ωB97X-D3(BJ) run on gaseous AlCl(OH2)⁺, doublet, cation of: aquachloroaluminium finished: Hirshfeld charge on the Al atom = 0.70 e, Hirshfeld charge on the Cl atom = -0.10 e, Hirshfeld charge on the aqua ligand = 0.39 e, Hirshfeld spin population on the Al atom = 0.84, Hirshfeld spin population on the Cl atom = 0.10, Hirshfeld spin population on the aqua ligand = 0.06